At the r2SCAN level, Hf2WPd in P4/mmm shows a volume per atom of 18.1 Å³ per atom.
According to MACE-MPA-0 (machine-learned potential), GaAl2N3 in P-3m1 (-1% uniaxial strain along [11-20]) has a volume per atom of 8.8 Å³ per atom.
According to PBEsol, MgHfNi$_2$ in Cmmm has a volume per atom of 15.0 Å³ per atom.
According to PET-OMat-S (machine-learned potential), CoIr$_5$Ni$_3$ in P31m has a volume per atom of 13.1 Å³ per atom.
According to HSE06+D3(BJ), Ti$_2$AsS$_2$ in C2/m has a volume per atom of 17.2 Å³ per atom.
At the LDA level, ScPdNiIn in F$\bar{4}$3m shows a volume per atom of 15.5 Å³ per atom.
According to rMS-RPBEl, LiIr$_2$ in Fd$\bar{3}$m has a volume per atom of 15.8 Å³ per atom.
According to r2SCAN, Ba$_2$Al$_3$GaSe$_8$ in Pm has a volume per atom of 29.3 Å³ per atom.